V5Se4 (vanadium selenide) (I4/m, tetragonal); PBEsol+DMFT; largest lasting moment of a d shell in the paramagnet: 0.395 μB; largest instantaneous moment of a d shell: 1.941 μB; mass enhancement of the quasiparticles: 1.419
Ni7Si (nickel silicide) (Fm-3m, cubic), uniaxial strain ε = +2.4% along [111]; PBEsol+DMFT; largest lasting moment of a d shell in the paramagnet: 0.266 μB; largest instantaneous moment of a d shell: 1.043 μB; mass enhancement of the quasiparticles: 1.868
Ba3NiRu2Ir3As6 (F222); PBEsol+DMFT; largest lasting moment of a d shell in the paramagnet: 0.144 μB; largest instantaneous moment of a d shell: 1.465 μB; mass enhancement of the quasiparticles: 1.087
Pt4NiCu5 (C2/m); PBEsol+DMFT; largest lasting moment of a d shell in the paramagnet: 0.448 μB; largest instantaneous moment of a d shell: 1.045 μB; mass enhancement of the quasiparticles: 1.361
La2PdCuO6 (lanthanum palladium copper oxide) (R-3, rhombohedral); PBEsol+DMFT; largest lasting moment of a d shell in the paramagnet: 0.808 μB; largest instantaneous moment of a d shell: 1.116 μB
Sc3PtMn2 intermetallic (P4/mmm, tetragonal); PBEsol+DMFT; largest lasting moment of a d shell in the paramagnet: 3.162 μB; largest instantaneous moment of a d shell: 3.391 μB
RuCo6 intermetallic (C2/m, monoclinic), -0.5% biaxial strain parallel to (100); PBEsol+DMFT; largest lasting moment of a d shell in the paramagnet: 0.567 μB; largest instantaneous moment of a d shell: 1.575 μB; mass enhancement of the quasiparticles: 1.849
bcc palladium; PBEsol+DMFT; largest lasting moment of a d shell in the paramagnet: 0.089 μB; largest instantaneous moment of a d shell: 0.727 μB; mass enhancement of the quasiparticles: 1.209
Ru2B3 (P63/mmc), +2.25% shear strain between [11-20] and [0001]; PBEsol+DMFT; largest lasting moment of a d shell in the paramagnet: 0.049 μB; largest instantaneous moment of a d shell: 1.512 μB; mass enhancement of the quasiparticles: 1.122
Ti2WGe2 (titanium tungsten germanide) (P4/mbm, tetragonal); PBEsol+DMFT; largest lasting moment of a d shell in the paramagnet: 0.068 μB; largest instantaneous moment of a d shell: 1.611 μB; mass enhancement of the quasiparticles: 1.091
chromous oxide (CrO) (P4_2/mmc, tetragonal), (001) in-plane biaxial strain of -2.4%, no out-of-plane cell relaxation; PBEsol+DMFT; largest lasting moment of a d shell in the paramagnet: 3.678 μB; largest instantaneous moment of a d shell: 3.777 μB
MoPd4 intermetallic (R-3m, rhombohedral); PBEsol+DMFT; largest lasting moment of a d shell in the paramagnet: 0.170 μB; largest instantaneous moment of a d shell: 1.802 μB; mass enhancement of the quasiparticles: 1.146